First-principles data

With r²SCAN, we obtain for ordered In0.75Ga0.25P (Cm) (+1% uniaxial strain along [001]) an E_strain of 0.736 meV/atom and a σ (uniaxial, tension positive) of 1.020 GPa.
With GFN1-xTB (tight binding), we obtain for rutile titanium(IV) oxide (P42/mnm) (+1% biaxial strain in the (001) plane, other dimensions held) an E_strain of 1.663 meV/atom and an avg. in-plane stress (+ = tension) of 2.815 GPa.
Calculations on Co2 Ni3 Pd1 (P3m1) (-3% biaxial strain in the (0001) plane) with PET-OMat-S (machine-learned potential) yield an E_strain of 29.95 meV/atom and an avg. in-plane stress (+ = tension) of -14.52 GPa.
Calculations on Nb2W5 (C2/m) (+1% uniaxial strain along [100]) with MACE-MPA-0 (machine-learned potential) yield an E_strain of 1.391 meV/atom and a σ (uniaxial, tension positive) of 2.660 GPa.
Calculations on Cd1 S2 Se1 Te1 Zn3 (Cm) (+1% biaxial strain in the (001) plane) with PET-OMAD-S (machine-learned potential) yield an E_strain of 1.382 meV/atom and an avg. in-plane stress (+ = tension) of 0.962 GPa.
With SevenNet-0 (machine-learned potential), we obtain for cobalt monoaluminide (CoAl) (R-3m) (-0.75% uniaxial strain along [11-20]) an E_strain of 0.217 meV/atom and a σ (uniaxial, tension positive) of -0.755 GPa.
Calculations on Ge1 O6 Si2 (C222) (-0.8% biaxial strain in the (001) plane) with GGA-PBEsol yield an E_strain of 0.747 meV/atom and an avg. in-plane stress (+ = tension) of -0.926 GPa.
Calculations on Al3 Ga1 In1 P5 (Imm2) (-1.2% biaxial strain in the (010) plane) with GFN1-xTB (tight binding) yield an E_strain of 2.767 meV/atom and an avg. in-plane stress (+ = tension) of -1.657 GPa.
With PET-MAD-S 1.6 (machine-learned potential), we obtain for ordered Sc0.25In0.75N (P3m1) (+1.6% biaxial strain in the (0001) plane) an E_strain of 5.207 meV/atom and an avg. in-plane stress (+ = tension) of 3.366 GPa.
Calculations on MgZn3O4 (P3m1) (+1.5% biaxial strain in the (0001) plane) with rigid-ion Morse (force field) yield an E_strain of 2.518 meV/atom and an avg. in-plane stress (+ = tension) of 2.171 GPa.
Calculations on Mo1 Se1 Te1 (Pm) (+1.5% uniaxial strain along [001], other dimensions held) with rev-vdW-DF2 yield an E_strain of 0.539 meV/atom and a σ (uniaxial, tension positive) of 0.613 GPa.
Calculations on Ag1 La1 S1 Te1 (P21/c) (+0.8% biaxial strain in the (010) plane) with LDA yield an E_strain of 1.046 meV/atom and an avg. in-plane stress (+ = tension) of 0.857 GPa.
With GGA-PBEsol, we obtain for epsilon-bismuth trioxide (-1% biaxial strain in the (100) plane) an E_strain of 1.240 meV/atom and an avg. in-plane stress (+ = tension) of -0.968 GPa.
Calculations on Hf2 S6 Zr1 (C2/m) (+1% biaxial strain in the (001) plane) with PET-OMAD-S+D3(BJ) (machine-learned potential) yield an E_strain of 1.879 meV/atom and an avg. in-plane stress (+ = tension) of 1.510 GPa.
Calculations on ordered W0.5Mo0.5B2 (R-3m) (+1.5% biaxial strain in the (10-10) plane) with PET-OMAD-S (machine-learned potential) yield an E_strain of 8.089 meV/atom and an avg. in-plane stress (+ = tension) of 9.435 GPa.
With PET-OMat-S (machine-learned potential), we obtain for Ga3 N8 V3 (Pm) (-1.5% uniaxial strain along [001]) an E_strain of 0.685 meV/atom and a σ (uniaxial, tension positive) of -1.066 GPa.
With GGA-PBEsol, we obtain for LiNbO3-type manganese metastannate (+2% biaxial strain in the (0001) plane) an E_strain of 8.674 meV/atom and an avg. in-plane stress (+ = tension) of 5.912 GPa.
With PBE+D3, we obtain for Sb2 Se2 Te1 (R-3m) (+3% biaxial strain in the (0001) plane, other dimensions held) an E_strain of 16.65 meV/atom and an avg. in-plane stress (+ = tension) of 2.777 GPa.
With MACE-MPA-0 (machine-learned potential), we obtain for TiHfCN (R3m) (+3.6% uniaxial strain along [1-100]) an E_strain of 18.04 meV/atom and a σ (uniaxial, tension positive) of 14.40 GPa.
Calculations on cesium hexaiodohafnate (Cs2HfI6) (Fm-3m) (+3% biaxial strain in the (110) plane, other dimensions held) with RPBE yield an E_strain of 2.507 meV/atom and an avg. in-plane stress (+ = tension) of 0.237 GPa.
With GGA-PBEsol, we obtain for Al2 As3 In2 P1 (Cm) (-2.4% uniaxial strain along [010], other dimensions held) an E_strain of 5.519 meV/atom and a σ (uniaxial, tension positive) of -3.011 GPa.
Calculations on Ta3NbC4 (R-3m) (+3% biaxial strain in the (0001) plane, other dimensions held) with LDA (remark: doubtful) yield an E_strain of 46.13 meV/atom.
With Tersoff (force field), we obtain for ordered Ge0.3Si0.7 (Cm) (-1.6% uniaxial strain along [010]) an E_strain of 2.356 meV/atom and a σ (uniaxial, tension positive) of -2.240 GPa.
With GGA-PBEsol, we obtain for wurtzite cadmium(II) selenide (+0.8% biaxial strain in the (11-20) plane) an E_strain of 0.591 meV/atom and an avg. in-plane stress (+ = tension) of 0.565 GPa.